Simulation summary

HfO2 [Pca21], F on O's site next to Y on Hf's site, charge -1, spin 1/2, on the O site with 3 Hf at a mean 2.10 Å, about C1 symmetry, nucleus: Hf with 7 O at 2.04 to 2.27 Å, 5.75 Å from the atom with the most spin / hybrid DFT (HSE06) (remark: hardly checked against measurements for such a metal; this charge is never the stable one; the electron may be partly the host's own; the orbital term is left out, and may be large; the isotropic part lacks core polarization) / A_iso(¹⁷⁷Hf) 14.8 MHz / ¹⁷⁷Hf anisotropic hyperfine parameter b (A∥ = a + 2b) 0.40 MHz
ordered Hf0.5Zr0.5O2 [Pc], point defect Y_Hf, polar orthorhombic phase, Hf and Zr in alternate (001) planes, charge +1, spin 1, about C1 symmetry, nucleus: Hf with 7 O at 2.01 to 2.20 Å, 2.2 Å from the atom with the most spin / DD-PBE0 on HSE06 geometries (remark: a lower, rearranged state exists; the defect's images may have set the spin's place; the isotropic part lacks core polarization) / A_iso(¹⁷⁷Hf) -13.9 MHz / ¹⁷⁷Hf anisotropic hyperfine parameter b (A∥ = a + 2b) -0.37 MHz
zircon-type hafnium(IV) silicate, Va_O-Al_Si pair, charge 0, spin 1/2, about Cs symmetry, nucleus: Hf with 7 O at 2.05 to 2.24 Å, 3.64 Å from the atom with the most spin / r2SCAN on HSE06 geometries (remark: the isotropic part lacks core polarization) / A_iso(¹⁷⁷Hf) 76.5 MHz / ¹⁷⁷Hf anisotropic hyperfine parameter b (A∥ = a + 2b) 8.82 MHz